DFT results

At the r²SCAN level, orthorhombic ScTa4B6 (#65) shows an elastic constant C44 of 246 GPa, an elastic constant C55 of 275 GPa and an elastic constant C66 of 216 GPa.
At the r2SCAN+rVV10 level, AgTaNbS4 (P3m1) shows an elastic constant C11 of 180 GPa, an elastic constant C12 of 48.8 GPa, an elastic constant C13 of 22.9 GPa, an elastic constant C33 of 94.5 GPa, an elastic constant C44 of 11.2 GPa and an elastic constant C14 of 0.0 GPa.
At the r²SCAN level, orthorhombic Y6Co2Al (#71) shows an elastic constant C44 of 34.8 GPa, an elastic constant C55 of 31.9 GPa and an elastic constant C66 of 33.4 GPa.
According to r²SCAN, Ba4AlNbO8 (Cmmm) has an elastic constant C11 of 218 GPa, an elastic constant C12 of 75.7 GPa, an elastic constant C13 of 39.6 GPa, an elastic constant C22 of 179 GPa, an elastic constant C23 of 72.7 GPa and an elastic constant C33 of 218 GPa.
According to r²SCAN, monoclinic Nd(HF)(BF4)2F (#11) has an elastic constant C11 of 58.2 GPa, an elastic constant C12 of 28.4 GPa, an elastic constant C13 of 31.6 GPa, an elastic constant C22 of 79.3 GPa, an elastic constant C23 of 43.4 GPa and an elastic constant C33 of 62.9 GPa.
According to r²SCAN, monoclinic La2NiPd (#11) has an elastic constant C44 of 15.3 GPa, an elastic constant C55 of 14.3 GPa, an elastic constant C66 of 25.0 GPa, an elastic constant C15 of -3.0 GPa, an elastic constant C25 of 3.3 GPa and an elastic constant C35 of -2.7 GPa.
At the r²SCAN level, monoclinic Y6C2OS3 (#12) shows an elastic constant C46 of 15.5 GPa.
According to r²SCAN, monoclinic Ta5Fe (#12) has an elastic constant C11 of 263 GPa, an elastic constant C12 of 162 GPa, an elastic constant C13 of 142 GPa, an elastic constant C22 of 273 GPa, an elastic constant C23 of 149 GPa and an elastic constant C33 of 297 GPa.